Zr₄Co (010) in Ibam, #72, 18.9 Å thin film by LDA (remark: doubtful: it includes the strain energy of another functional's geometry) => surface energy γ 1.76 J m-2
MoZr2N3 in P21/m by PBEsol => ΔEf -1.40 eV per atom
AlHfNbO₆ (100) in P4₂nm, #102, 9.3 Å thin film by HSE06 => electron affinity χ 4.47 eV
orthorhombic BaTiO₃, molybdenum-for-titanium substitution (Mo(Ti)), substitution level 1/8 by r2SCAN (remark: doubtful) => largest single-site spin moment (m_max) 1.036 μ_B
MgCu2Zn4 in I4/mmm by r²SCAN+rVV10 => average DOS within approximately ±0.4 eV of the Fermi level 0.281 states/eV per atom
Ti₈PdSi₂Sb₄ in C2, #5, neutral vacant silicon site (Va(Si)), supercell size: 30 atoms by HISS => average DOS within approximately ±0.4 eV of the Fermi level 0.571 states/eV per atom
NiCuC₄N₄, freestanding sheet by N12-SX => ionisation energy 7.56 eV
I in P2/c, #13, neutral hydrogen at an interstitial site (Hᵢ), supercell size: 32 atoms by rVV10 => greatest distance moved by any host atom 0.387 Å